- tetragonal (P42/nmc) Hf$_{0.5}$Zr$_{0.5}$O$_{2}$:Al,H with Al at a cation-site fraction of 3.12% and H at an anion-site fraction of 1.56%, relaxed lattice parameters and positions (zero stress), one Zr$_{16}$Hf$_{15}$AlO$_{63}$H SQS, no configurational averaging: r2SCAN+rVV10 effective coordination number of O 3.2, mean bond length of O 2.127 Å, effective coordination number of H 2.7, mean bond length of H 2.083 Å
- Hf$_{0.75}$Zr$_{0.25}$O$_{2}$ (Pbcn, SG 60) with titanium at 3.12% of cation sites, relaxed lattice parameters and positions (zero stress), one Hf$_{23}$Zr$_{8}$TiO$_{64}$ SQS, no configurational averaging: r2SCAN+rVV10 effective coordination number of O 2.9, mean bond length of O 2.079 Å
- P42/nmc tetragonal Hf$_{0.5}$Zr$_{0.5}$O$_{2}$, Tm on 6.25% of cation sites, compensating O vacancies on 1.56% of O sites, relaxed lattice parameters and positions (zero stress), one Hf$_{15}$Zr$_{15}$Tm$_{2}$O$_{63}$ SQS, no configurational averaging: r2SCAN+rVV10 effective coordination number of O 3.4, mean bond length of O 2.158 Å
- polar orthorhombic (Pca21) ZrO2 with Al on 3.12% of the cation sites and V on 3.12% of the cation sites, stress-free, one quasi-random Zr30AlVO64 cell: r2SCAN+rVV10 effective coordination number of O 3.2, mean bond length of O 2.114 Å
- Zn$_{0.67}$Mg$_{0.33}$O, layered hexagonal, buckling suppressed by constraint, Zr dopant on 2.08% and compensating V$_{cation}$ on 2.08% of cation sites, relaxed lattice parameters and positions (zero stress), one Zn$_{30}$Mg$_{16}$ZrO$_{48}$ SQS, no configurational averaging: r2SCAN+rVV10 effective coordination number of O 4.5, mean bond length of O 2.027 Å
- Ba/W co-substituted HfO$_{2}$ (monoclinic, P21/c) with cation fractions of 6.25% and 6.25%, respectively, relaxed lattice parameters and positions (zero stress), one Hf$_{28}$Ba$_{2}$W$_{2}$O$_{64}$ SQS, no configurational averaging: r2SCAN+rVV10 effective coordination number of O 3.0, mean bond length of O 2.097 Å
- tetragonal (P42/nmc) Hf$_{0.5}$Zr$_{0.5}$O$_{2}$:Sc,F with Sc at a cation-site fraction of 3.12% and F at an anion-site fraction of 1.56%, relaxed lattice parameters and positions (zero stress), one Zr$_{16}$Hf$_{15}$ScO$_{63}$F SQS, no configurational averaging: r2SCAN+rVV10 effective coordination number of O 3.3, mean bond length of O 2.146 Å, effective coordination number of F 2.9, mean bond length of F 2.216 Å
- Y+W co-substituted ZrO$_{2}$ with the tetragonal P42/nmc structure (cation-site fractions: 6.25% Y, 3.12% W), relaxed lattice parameters and positions (zero stress), one Zr$_{29}$Y$_{2}$WO$_{64}$ SQS, no configurational averaging: r2SCAN+rVV10 effective coordination number of O 3.3, mean bond length of O 2.143 Å
- antipolar orthorhombic (Pbca) HfO2 with Y on 6.25% of the cation sites and Ta on 6.25% of the cation sites, clamped to the polar phase's (001) plane at -2% biaxial strain, in its own lowest orientation, one quasi-random Hf28Y2Ta2O64 cell: r2SCAN+rVV10 effective coordination number of O 3.4, mean bond length of O 2.130 Å
- P42/nmc tetragonal Hf$_{0.5}$Zr$_{0.5}$O$_{2}$, Tb on 6.25% of cation sites, compensating O vacancies on 1.56% of O sites, relaxed lattice parameters and positions (zero stress), one Hf$_{15}$Zr$_{15}$Tb$_{2}$O$_{63}$ SQS, no configurational averaging: r2SCAN+rVV10 effective coordination number of O 3.4, mean bond length of O 2.159 Å
- antipolar orthorhombic (Pbca) ZrO2 with Y on 3.12% of the cation sites, Gd on 3.12% of the cation sites and compensating vacancies on 1.56% of the O sites, stress-free, one quasi-random Zr30YGdO63 cell: r2SCAN+rVV10 effective coordination number of O 3.4, mean bond length of O 2.150 Å
- tetragonal (P42/nmc) HfO2 with Y on 3.12% of the cation sites and P on 3.12% of the cation sites, stress-free, one quasi-random Hf30YPO64 cell: r2SCAN+rVV10 (remark: the tetragonal cell is distorted, and is tetragonal only on average) effective coordination number of O 3.2, mean bond length of O 2.095 Å
- NaCl-type Zn$_{0.67}$Mg$_{0.33}$O with Y on 12.5% of cation sites, compensated by 6.25% cation-site vacancies, relaxed lattice parameters and positions (zero stress), one Zn$_{23}$Mg$_{16}$Y$_{6}$O$_{48}$ SQS, no configurational averaging: r2SCAN+rVV10 effective coordination number of O 5.3, mean bond length of O 2.129 Å
- Ba-substituted Pbca Hf$_{0.5}$Zr$_{0.5}$O$_{2}$ (antipolar orthorhombic), Ba/(all cations) = 6.25%, compensating O vacancy site fraction = 3.12%, lattice-matched to the polar phase's (001) plane under +2% biaxial strain, own minimum-energy orientation, cation disorder from a single Hf$_{15}$Zr$_{15}$Ba$_{2}$O$_{62}$ SQS: r2SCAN+rVV10 effective coordination number of O 3.2, mean bond length of O 2.141 Å
- HfO$_{2}$ in the antipolar Pbca structure, dual-substituted on the cation sublattice with 6.25% Sr and 6.25% Mo, relaxed lattice parameters and positions (zero stress), one Hf$_{28}$Sr$_{2}$Mo$_{2}$O$_{64}$ SQS, no configurational averaging: r2SCAN+rVV10 effective coordination number of O 3.3, mean bond length of O 2.118 Å